Relaxed structures from a DFT study of La on Zr's site next to interstitial H in HfZrO4 (Pc); polar orthorhombic phase, Hf and Zr in alternate (001) planes

They can include metastable forms, forms that only their symmetry keeps from distorting, and reference structures, such as a clean host or a free molecule. Many lattices were held, and may come from another functional. Learned potentials proposed many of the starting structures, and made any amorphous part.

A supercell with the defect (1 H, 16 Hf, 1 La, 64 O and 15 Zr atoms), relaxed in r2SCAN:
97
Lattice="10.5309 0 -0.0159 -0.0154 5.0511 10.1562 5.2654 -10.1022 -0.008" pbc="T T T"
Hf 10.728 -8.939 0.016
Hf 8.074 -6.252 0.018
Hf 5.425 -3.883 0.035
Hf 10.709 -3.906 -0.009
Hf 8.094 -1.16 0.013
O 11.933 -5.262 1.232
O 6.686 -0.202 1.249
O 4.039 0.181 1.247
O 9.319 0.195 1.249
O 6.678 -5.262 1.285
O 4.024 -4.873 1.251
O 9.3 -4.85 1.296
O 1.408 -0.205 1.262
O 5.944 -7.956 1.826
O 8.58 -7.224 1.824
O 13.837 -7.206 1.809
O 11.203 -2.898 1.81
O 3.305 -2.167 1.806
O 8.583 -2.139 1.843
O 11.209 -7.968 1.853
O 5.889 -2.955 1.941
Zr 5.112 -6.231 2.528
Zr 10.357 -6.238 2.535
Zr 7.742 -3.87 2.533
Zr 12.994 -3.874 2.495
Zr 5.1 -1.2 2.517
Zr 10.37 -1.189 2.537
Zr 2.46 1.168 2.523
Zr 7.76 1.181 2.527
O 6.519 -0.207 3.747
O 6.506 -5.257 3.816
O 11.761 -5.229 3.774
O 9.128 -4.872 3.818
O 3.885 -4.829 3.777
O 1.241 -0.203 3.818
O 3.866 0.184 3.792
O 9.129 0.203 3.801
O 15.069 -7.233 4.334
O 9.81 -2.196 4.348
O 9.797 -7.243 4.362
O 7.207 -2.879 4.402
O 12.451 -2.866 4.361
O 4.554 -2.143 4.398
O 1.92 2.174 4.376
O 7.173 2.177 4.431
Hf 5.427 1.104 4.949
Hf 13.346 -6.17 5.006
Hf 5.447 -3.855 5.038
Hf 10.699 -3.881 5.032
Hf 10.715 1.163 5.041
Hf 8.055 -6.227 5.065
Hf 2.801 -1.171 5.087
Hf 8.075 -1.175 5.08
O 6.564 -0.262 6.243
O 11.876 -5.263 6.298
O 6.638 -5.239 6.32
O 9.251 -4.787 6.317
O 14.545 -4.7 6.274
O 11.975 -0.176 6.325
O 9.444 0.047 6.258
O 4.036 0.276 6.334
O 8.588 3.173 6.817
O 5.921 -2.904 6.92
O 11.209 -2.925 6.871
O 3.282 -2.102 6.934
O 8.548 -2.134 6.938
O 5.731 2.181 6.892
O 11.138 2.154 6.887
O 3.252 2.955 6.938
H 5.032 1.617 7.263
Zr 15.623 -6.162 7.553
Zr 10.287 -6.056 7.622
Zr 13.008 -3.869 7.58
Zr 7.688 -3.838 7.605
Zr 5.104 -1.169 7.605
Zr 10.41 -1.235 7.631
Zr 2.414 1.203 7.616
La 7.888 1.249 7.648
O 6.483 -5.245 8.897
O 11.759 -5.233 8.868
O 9.105 -4.842 8.883
O 14.402 -4.848 8.865
O 11.795 -0.201 8.873
O 3.858 0.228 8.872
O 6.436 -0.236 8.959
O 9.257 0.05 8.997
O 12.434 -2.867 9.437
O 9.726 2.792 9.352
O 4.516 2.872 9.425
O 7.162 -2.882 9.466
O 9.794 -2.263 9.46
O 4.526 -2.187 9.46
O 1.868 2.186 9.466
O 7.096 2.221 9.71
Hf 5.425 -3.876 10.147
Hf 13.34 -1.168 10.114
Hf 2.785 3.871 10.143

A supercell with the defect (1 H, 16 Hf, 1 La, 64 O and 15 Zr atoms), relaxed in HSE06:
97
Lattice="10.5309 0 -0.0159 -0.0154 5.0511 10.1562 5.2654 -10.1022 -0.008" pbc="T T T"
Hf 5.437 -8.921 -0.001
Hf 10.727 -8.93 0.027
Hf 8.073 -6.26 0.032
Hf 5.425 -3.876 0.042
Hf 10.706 -3.905 -0.001
Hf 2.795 -1.186 -0.003
Hf 8.092 -1.166 0.026
O 11.945 -5.248 1.238
O 6.691 -5.249 1.294
O 4.035 -4.882 1.259
O 9.312 -4.862 1.31
O 1.42 -0.193 1.271
O 6.703 -0.186 1.254
O 4.052 0.168 1.255
O 9.334 0.183 1.259
O 5.96 -7.937 1.809
O 11.223 -7.948 1.838
O 8.595 -7.244 1.811
O 13.852 -7.223 1.792
O 11.215 -2.881 1.798
O 3.317 -2.183 1.795
O 8.596 -2.159 1.828
O 5.906 -2.937 1.925
Zr 5.108 -6.231 2.535
Zr 10.354 -6.241 2.549
Zr 7.741 -3.872 2.548
Zr 12.989 -3.872 2.503
Zr 5.096 -1.206 2.526
Zr 10.366 -1.193 2.546
Zr 2.456 1.167 2.532
Zr 7.759 1.185 2.538
O 6.501 -0.194 3.745
O 6.491 -5.245 3.823
O 11.748 -5.217 3.778
O 9.114 -4.884 3.828
O 3.871 -4.84 3.781
O 1.226 -0.191 3.82
O 3.853 0.175 3.799
O 9.113 0.188 3.808
O 9.787 -7.253 4.349
O 15.06 -7.247 4.309
O 12.443 -2.855 4.345
O 9.803 -2.208 4.336
O 7.175 -7.917 4.351
O 7.197 -2.869 4.389
O 4.546 -2.153 4.384
O 7.161 2.188 4.408
Hf 13.346 -6.175 5.012
Hf 10.699 -3.877 5.044
Hf 5.424 1.104 4.952
Hf 8.051 -6.233 5.076
Hf 5.445 -3.849 5.054
Hf 2.798 -1.176 5.096
Hf 8.075 -1.181 5.094
Hf 10.715 1.169 5.052
O 6.575 -0.251 6.246
O 11.892 -5.253 6.31
O 6.648 -5.228 6.332
O 9.264 -4.797 6.329
O 14.555 -4.712 6.288
O 11.989 -0.161 6.33
O 9.453 0.043 6.271
O 4.052 0.27 6.345
O 8.618 3.139 6.787
O 5.935 -2.886 6.91
O 11.225 -2.904 6.856
O 3.296 -2.114 6.919
O 8.563 -2.15 6.925
O 5.741 2.195 6.884
O 11.161 2.173 6.871
O 3.264 2.942 6.926
H 5.044 1.63 7.249
Zr 15.619 -6.167 7.561
Zr 10.283 -6.057 7.637
Zr 13.005 -3.863 7.59
Zr 7.687 -3.834 7.615
Zr 5.101 -1.166 7.613
Zr 10.409 -1.237 7.641
Zr 2.417 1.208 7.626
La 7.886 1.245 7.661
O 6.465 -5.232 8.901
O 11.738 -5.212 8.87
O 9.084 -4.859 8.886
O 14.383 -4.865 8.869
O 11.783 -0.189 8.875
O 3.845 0.215 8.877
O 6.422 -0.226 8.965
O 9.247 0.038 9.008
O 9.715 2.777 9.334
O 12.424 -2.852 9.418
O 9.785 -2.278 9.438
O 4.516 -2.199 9.439
O 4.501 2.862 9.411
O 7.154 -2.871 9.452
O 1.856 2.196 9.451
O 7.077 2.242 9.683
Hf 13.34 -1.171 10.121

A supercell with the defect (1 H, 16 Hf, 1 La, 64 O and 15 Zr atoms), relaxed in PBEsol:
97
Lattice="10.5309 0 -0.0159 -0.0154 5.0511 10.1562 5.2654 -10.1022 -0.008" pbc="T T T"
Hf 10.727 -8.94 0.014
Hf 8.074 -6.255 0.02
Hf 5.422 -3.882 0.035
Hf 10.707 -3.905 -0.009
Hf 8.095 -1.16 0.014
O 11.935 -5.261 1.242
O 6.679 -5.26 1.293
O 4.024 -4.874 1.262
O 9.301 -4.852 1.304
O 1.409 -0.203 1.272
O 6.687 -0.202 1.258
O 4.04 0.18 1.257
O 9.321 0.193 1.258
O 11.214 -7.963 1.846
O 5.952 -7.949 1.82
O 8.586 -7.23 1.821
O 13.844 -7.212 1.802
O 11.207 -2.892 1.807
O 3.311 -2.172 1.803
O 8.589 -2.146 1.837
O 5.895 -2.95 1.937
Zr 5.11 -6.229 2.527
Zr 10.356 -6.237 2.535
Zr 7.74 -3.872 2.535
Zr 12.991 -3.875 2.496
Zr 5.098 -1.2 2.52
Zr 10.368 -1.187 2.537
Zr 2.458 1.167 2.525
Zr 7.758 1.18 2.525
O 6.504 -5.258 3.821
O 11.759 -5.227 3.779
O 9.125 -4.873 3.822
O 3.884 -4.827 3.782
O 1.238 -0.202 3.824
O 6.52 -0.21 3.75
O 3.864 0.183 3.799
O 9.127 0.203 3.806
O 15.07 -7.232 4.323
O 9.811 -2.194 4.343
O 9.797 -7.242 4.355
O 7.208 -2.88 4.395
O 12.452 -2.865 4.354
O 4.555 -2.141 4.394
O 1.92 2.172 4.369
O 7.172 2.179 4.414
Hf 5.433 1.105 4.945
Hf 13.349 -6.171 5.004
Hf 5.449 -3.855 5.039
Hf 10.7 -3.88 5.032
Hf 10.714 1.166 5.044
Hf 8.057 -6.229 5.065
Hf 2.801 -1.172 5.088
Hf 8.077 -1.174 5.082
O 11.881 -5.262 6.308
O 6.639 -5.237 6.329
O 9.253 -4.789 6.325
O 14.547 -4.704 6.285
O 6.566 -0.258 6.251
O 11.975 -0.175 6.334
O 9.441 0.052 6.27
O 4.041 0.285 6.349
O 8.598 3.154 6.806
O 5.927 -2.898 6.916
O 11.215 -2.918 6.865
O 3.289 -2.105 6.93
O 8.555 -2.14 6.934
O 5.733 2.183 6.887
O 11.149 2.163 6.882
O 3.259 2.951 6.937
H 5 1.606 7.22
Zr 15.616 -6.161 7.553
Zr 10.286 -6.059 7.622
Zr 13.003 -3.869 7.58
Zr 7.685 -3.841 7.604
Zr 5.102 -1.166 7.606
Zr 10.406 -1.233 7.631
Zr 2.41 1.205 7.62
La 7.878 1.245 7.656
O 6.48 -5.245 8.902
O 11.756 -5.232 8.872
O 9.101 -4.843 8.887
O 14.398 -4.85 8.869
O 11.788 -0.2 8.879
O 3.853 0.225 8.879
O 6.433 -0.235 8.964
O 9.251 0.051 9.001
O 9.722 2.79 9.34
O 12.432 -2.868 9.428
O 4.513 2.873 9.419
O 7.162 -2.883 9.458
O 9.792 -2.263 9.451
O 4.525 -2.187 9.452
O 1.865 2.185 9.462
O 7.091 2.224 9.7
Hf 5.426 -3.876 10.147
Hf 13.341 -1.169 10.114
Hf 2.786 3.871 10.144

A supercell with the defect (1 H, 16 Hf, 1 La, 64 O and 15 Zr atoms), relaxed in RPBE:
97
Lattice="10.5309 0 -0.0159 -0.0154 5.0511 10.1562 5.2654 -10.1022 -0.008" pbc="T T T"
Hf 10.728 -8.943 0.005
Hf 8.074 -6.248 0.004
Hf 5.425 -3.886 0.026
Hf 8.094 -1.16 0.001
O 11.917 -5.278 1.23
O 4.007 -4.862 1.245
O 6.668 -0.22 1.247
O 4.023 0.193 1.243
O 9.302 0.205 1.243
O 6.66 -5.278 1.278
O 9.285 -4.839 1.284
O 1.391 -0.22 1.257
O 5.929 -7.972 1.85
O 8.565 -7.213 1.843
O 13.823 -7.195 1.832
O 11.19 -2.911 1.83
O 3.293 -2.157 1.824
O 11.195 -7.985 1.877
O 8.57 -2.127 1.866
O 5.875 -2.969 1.961
Zr 5.105 -6.229 2.517
Zr 10.353 -6.236 2.52
Zr 7.736 -3.874 2.517
Zr 12.989 -3.88 2.485
Zr 5.095 -1.198 2.507
Zr 10.365 -1.185 2.526
Zr 2.456 1.162 2.511
Zr 7.755 1.175 2.515
O 6.532 -0.226 3.741
O 6.517 -5.274 3.803
O 11.77 -5.246 3.764
O 9.137 -4.858 3.802
O 3.893 -4.816 3.765
O 1.25 -0.22 3.809
O 3.873 0.194 3.779
O 9.14 0.22 3.79
O 9.82 -7.22 4.378
O 15.09 -7.209 4.357
O 7.229 -2.902 4.414
O 12.47 -2.888 4.375
O 9.83 -2.172 4.364
O 4.573 -2.122 4.413
O 1.943 2.15 4.393
O 7.197 2.155 4.448
Hf 5.43 1.107 4.941
Hf 13.346 -6.171 5
Hf 5.449 -3.857 5.022
Hf 10.699 -3.882 5.019
Hf 10.716 1.163 5.031
Hf 8.058 -6.227 5.053
Hf 2.801 -1.171 5.078
Hf 8.073 -1.172 5.069
O 6.553 -0.268 6.243
O 11.86 -5.274 6.291
O 6.626 -5.248 6.312
O 9.236 -4.774 6.309
O 14.533 -4.689 6.264
O 11.959 -0.189 6.323
O 9.429 0.06 6.254
O 4.021 0.287 6.327
O 8.561 3.192 6.85
O 5.909 -2.914 6.937
O 11.195 -2.938 6.892
O 11.124 2.145 6.906
O 5.723 2.173 6.912
O 3.269 -2.093 6.957
O 8.537 -2.12 6.96
O 3.243 2.968 6.96
H 5.014 1.604 7.273
Zr 15.619 -6.156 7.541
Zr 10.285 -6.049 7.608
Zr 13.003 -3.875 7.568
Zr 7.684 -3.839 7.592
Zr 5.101 -1.165 7.594
Zr 10.406 -1.228 7.618
Zr 2.41 1.203 7.604
La 7.88 1.247 7.631
O 6.495 -5.261 8.885
O 11.774 -5.257 8.858
O 9.118 -4.82 8.873
O 14.415 -4.83 8.854
O 6.449 -0.248 8.942
O 11.803 -0.216 8.864
O 3.869 0.246 8.859
O 9.26 0.068 8.977
O 9.749 2.817 9.368
O 4.54 2.895 9.441
O 7.182 -2.904 9.481
O 12.455 -2.896 9.457
O 4.546 -2.164 9.478
O 9.817 -2.236 9.48
O 1.891 2.163 9.48
O 7.127 2.187 9.728
Hf 5.425 -3.879 10.137
Hf 13.339 -1.169 10.104
Hf 10.694 1.148 10.138
Hf 2.788 3.873 10.133
